DFT results

r²SCAN run on rhombohedral SnY₂C (space group No. 166), 119Sn Mössbauer spectrum finished: isomer shift against CaSnO3 or SnO2 (Sn) = 2.27 mm/s, quadrupole splitting (Sn) = 3.37 mm/s, field gradient Vzz (Sn) = -40.6 ×10²¹ V/m², field gradient's asymmetry (Sn) = 0.00
r²SCAN run on ScNiCuSn (space group F-43m), 119Sn Mössbauer spectrum finished: isomer shift against CaSnO3 or SnO2 (Sn) = 1.31 mm/s, quadrupole splitting (Sn) = 0.00 mm/s
r²SCAN run on Au2MnSn (space group P4/mmm), 119Sn Mössbauer spectrum finished: isomer shift against CaSnO3 or SnO2 (Sn) = 2.52 mm/s, quadrupole splitting (Sn) = 1.04 mm/s, field gradient Vzz (Sn) = -12.6 ×10²¹ V/m², field gradient's asymmetry (Sn) = 0.00
r²SCAN run on BaCu2Sn2 (space group I4/mmm), 119Sn Mössbauer spectrum finished: isomer shift against CaSnO3 or SnO2 (Sn) = 1.97 mm/s, quadrupole splitting (Sn) = -1.11 mm/s, field gradient Vzz (Sn) = 13.4 ×10²¹ V/m², field gradient's asymmetry (Sn) = 0.00
r²SCAN run on Rh4Zn2SnSi (space group P4/mmm), 119Sn Mössbauer spectrum finished: isomer shift against CaSnO3 or SnO2 (Sn) = 1.22 mm/s, quadrupole splitting (Sn) = 0.54 mm/s, field gradient Vzz (Sn) = -6.57 ×10²¹ V/m², field gradient's asymmetry (Sn) = 0.00
r²SCAN run on orthorhombic Sn₂Au₈Cu (space group No. 71), 119Sn Mössbauer spectrum finished: isomer shift against CaSnO3 or SnO2 (Sn) = 2.35 mm/s, quadrupole splitting (Sn) = -0.50 mm/s, field gradient Vzz (Sn) = 5.83 ×10²¹ V/m², field gradient's asymmetry (Sn) = 0.44
r²SCAN run on trigonal Sn₂PtIr (space group No. 164), 119Sn Mössbauer spectrum finished: isomer shift against CaSnO3 or SnO2 (Sn) = 1.66 mm/s, quadrupole splitting (Sn) = -0.56 mm/s, field gradient Vzz (Sn) = 6.80 ×10²¹ V/m², field gradient's asymmetry (Sn) = 0.00
r²SCAN run on cubic SnPdRhHf (space group No. 216), 119Sn Mössbauer spectrum finished: isomer shift against CaSnO3 or SnO2 (Sn) = 1.28 mm/s, quadrupole splitting (Sn) = 0.00 mm/s
r²SCAN+rVV10 run on Y6SnSe5 (space group C2/m), 119Sn Mössbauer spectrum finished: isomer shift against CaSnO3 or SnO2 (Sn) = 1.86 mm/s, quadrupole splitting (Sn) = -0.01 mm/s
r²SCAN run on trigonal SnNpNaBr₆ (space group No. 163), 119Sn Mössbauer spectrum finished: isomer shift against CaSnO3 or SnO2 (Sn) = 4.24 mm/s, quadrupole splitting (Sn) = -0.04 mm/s, field gradient Vzz (Sn) = 0.54 ×10²¹ V/m², field gradient's asymmetry (Sn) = 0.00
r²SCAN+rVV10 run on Pt2SnSe6 (space group C2/m), 119Sn Mössbauer spectrum finished: isomer shift against CaSnO3 or SnO2 (Sn) = 1.58 mm/s, quadrupole splitting (Sn) = 0.41 mm/s, field gradient Vzz (Sn) = -4.33 ×10²¹ V/m², field gradient's asymmetry (Sn) = 0.96
r²SCAN run on tetragonal SnGa₃Au₄Sr₂ (space group No. 115), 119Sn Mössbauer spectrum finished: isomer shift against CaSnO3 or SnO2 (Sn) = 1.96 mm/s, quadrupole splitting (Sn) = 0.89 mm/s, field gradient Vzz (Sn) = -10.7 ×10²¹ V/m², field gradient's asymmetry (Sn) = 0.00
r²SCAN run on CuInSn (space group F-43m), 119Sn Mössbauer spectrum finished: isomer shift against CaSnO3 or SnO2 (Sn) = 2.18 mm/s, quadrupole splitting (Sn) = 0.00 mm/s
r²SCAN+rVV10 run on cubic tin diselenide (space group No. 227), 119Sn Mössbauer spectrum finished: isomer shift against CaSnO3 or SnO2 (Sn) = 1.34 mm/s, quadrupole splitting (Sn) = 0.01 mm/s, field gradient Vzz (Sn) = -0.157 ×10²¹ V/m², field gradient's asymmetry (Sn) = 0.00
r²SCAN run on monoclinic MoSnO₂ (space group No. 13), 119Sn Mössbauer spectrum finished: isomer shift against CaSnO3 or SnO2 (Sn) = 2.85 mm/s, quadrupole splitting (Sn) = -1.31 mm/s, field gradient Vzz (Sn) = 15.8 ×10²¹ V/m², field gradient's asymmetry (Sn) = 0.06
r²SCAN run on NiInSn (space group F-43m), 119Sn Mössbauer spectrum finished: isomer shift against CaSnO3 or SnO2 (Sn) = 1.80 mm/s, quadrupole splitting (Sn) = 0.00 mm/s
r²SCAN run on orthorhombic SnPtLa₂ (space group No. 38), 119Sn Mössbauer spectrum finished: isomer shift against CaSnO3 or SnO2 (Sn) = 1.91 mm/s, quadrupole splitting (Sn) = 0.73 mm/s, field gradient Vzz (Sn) = -7.75 ×10²¹ V/m², field gradient's asymmetry (Sn) = 0.96
r²SCAN+rVV10 run on Sr2SnS4 (space group Ama2), 119Sn Mössbauer spectrum finished: isomer shift against CaSnO3 or SnO2 (Sn) = 1.29 mm/s, quadrupole splitting (Sn) = -0.34 mm/s, field gradient Vzz (Sn) = 3.97 ×10²¹ V/m², field gradient's asymmetry (Sn) = 0.52
r²SCAN run on cubic Sn₂Sc₆CO (space group No. 225), 119Sn Mössbauer spectrum finished: isomer shift against CaSnO3 or SnO2 (Sn) = 1.57 mm/s, quadrupole splitting (Sn) = 0.00 mm/s
r²SCAN run on Co2Sn3 (space group R-3c), 119Sn Mössbauer spectrum finished: isomer shift against CaSnO3 or SnO2 (Sn) = 2.13 mm/s, quadrupole splitting (Sn) = -2.21 mm/s, field gradient Vzz (Sn) = 25.5 ×10²¹ V/m², field gradient's asymmetry (Sn) = 0.53
r²SCAN run on cubic SnCuRhHf (space group No. 216), 119Sn Mössbauer spectrum finished: isomer shift against CaSnO3 or SnO2 (Sn) = 1.21 mm/s, quadrupole splitting (Sn) = 0.00 mm/s
r²SCAN+rVV10 run on Ruddlesden–Popper SnCs₂I₂Cl₂, 119Sn Mössbauer spectrum finished: isomer shift against CaSnO3 or SnO2 (Sn) = 4.15 mm/s, quadrupole splitting (Sn) = 0.49 mm/s, field gradient Vzz (Sn) = -5.96 ×10²¹ V/m², field gradient's asymmetry (Sn) = 0.00
r²SCAN run on tetragonal SnAu₂La₂ (space group No. 127), 119Sn Mössbauer spectrum finished: isomer shift against CaSnO3 or SnO2 (Sn) = 2.10 mm/s, quadrupole splitting (Sn) = -0.01 mm/s, field gradient Vzz (Sn) = 0.105 ×10²¹ V/m², field gradient's asymmetry (Sn) = 0.00
r²SCAN run on orthorhombic SnIrLa₃ (space group No. 62), 119Sn Mössbauer spectrum finished: isomer shift against CaSnO3 or SnO2 (Sn) = 1.89 mm/s, quadrupole splitting (Sn) = -0.32 mm/s, field gradient Vzz (Sn) = 3.59 ×10²¹ V/m², field gradient's asymmetry (Sn) = 0.65
r²SCAN+rVV10 run on SnS (space group P3m1), 119Sn Mössbauer spectrum finished: isomer shift against CaSnO3 or SnO2 (Sn) = 3.18 mm/s, quadrupole splitting (Sn) = 1.17 mm/s, field gradient Vzz (Sn) = -14.2 ×10²¹ V/m², field gradient's asymmetry (Sn) = 0.00
r²SCAN+rVV10 run on K3Na2SnBi3 (space group Ibca), 119Sn Mössbauer spectrum finished: isomer shift against CaSnO3 or SnO2 (Sn) = 2.02 mm/s, quadrupole splitting (Sn) = 0.52 mm/s, field gradient Vzz (Sn) = -6.00 ×10²¹ V/m², field gradient's asymmetry (Sn) = 0.57
r²SCAN run on Cu6FeSnS8 (space group F-43m), 119Sn Mössbauer spectrum finished: isomer shift against CaSnO3 or SnO2 (Sn) = 1.56 mm/s, quadrupole splitting (Sn) = 0.00 mm/s
r²SCAN run on tetragonal SnRh₂La₂ (space group No. 127), 119Sn Mössbauer spectrum finished: isomer shift against CaSnO3 or SnO2 (Sn) = 1.92 mm/s, quadrupole splitting (Sn) = -0.48 mm/s, field gradient Vzz (Sn) = 5.80 ×10²¹ V/m², field gradient's asymmetry (Sn) = 0.00
r²SCAN run on monoclinic SnAlAu₅ (space group No. 15), 119Sn Mössbauer spectrum finished: isomer shift against CaSnO3 or SnO2 (Sn) = 2.25 mm/s, quadrupole splitting (Sn) = 1.79 mm/s, field gradient Vzz (Sn) = -19.0 ×10²¹ V/m², field gradient's asymmetry (Sn) = 0.93
r²SCAN run on tetragonal Sn₂ZnAgCa (space group No. 119), 119Sn Mössbauer spectrum finished: isomer shift against CaSnO3 or SnO2 (Sn) = 1.86 mm/s, quadrupole splitting (Sn) = -0.61 mm/s, field gradient Vzz (Sn) = 7.28 ×10²¹ V/m², field gradient's asymmetry (Sn) = 0.23
r²SCAN run on hafnium tin carbide MAX phase, 119Sn Mössbauer spectrum finished: isomer shift against CaSnO3 or SnO2 (Sn) = 2.00 mm/s, quadrupole splitting (Sn) = 2.36 mm/s, field gradient Vzz (Sn) = -28.4 ×10²¹ V/m², field gradient's asymmetry (Sn) = 0.00
r²SCAN+rVV10 run on Y2SnAs (space group R-3m), 119Sn Mössbauer spectrum finished: isomer shift against CaSnO3 or SnO2 (Sn) = 2.12 mm/s, quadrupole splitting (Sn) = 2.22 mm/s, field gradient Vzz (Sn) = -26.8 ×10²¹ V/m², field gradient's asymmetry (Sn) = 0.00